Computed values

Compound	Space group	Method	Remark	Mixing enthalpy with respect to I4/mmm Rb2CuAuCl2Br4 and I4/mmm K2CuAuCl2Br4 [meV per atom]
KRb3Cu2Au2Cl4Br8	P-4m2	MACE-MPA-0+D3(BJ) (machine-learned potential)	doubtful: the cell and its end members may not have kept one structure	0.158
AuBr4Cl2CuKRb	No. 119	DFT (PBEsol)	-	0.216